First-principles data

[DFT (LDA)] tetragonal perovskite SrRuO₃ [I4/mcm, no. 140] (remark: doubtful: it includes the strain energy of another functional's geometry): ΔH_f = -2.21 eV per atom
[PET-OMAD-S (machine-learned potential)] Li₃Zr₂Ir₃B [R3m, no. 160]: ΔH_f = -0.41 eV per atom
[DFT-r2SCAN] HfZr₂Ta₃N₆ [Pmm2, no. 25] (remark: doubtful: it includes the strain energy of another functional's geometry): ΔH_f = -1.45 eV per atom
[DFT-PBEsol] ZrNb [Cmmm, no. 65]: D_calc = 7.881 g/cm³, average nearest-neighbor distance = 2.921 Å, unit cell dimension a = 3.363 Å, lattice constant b = 4.777 Å, cell parameter along the c axis = 4.830 Å, average distance from the Nb site to its 14 nearest neighbors = 3.126 Å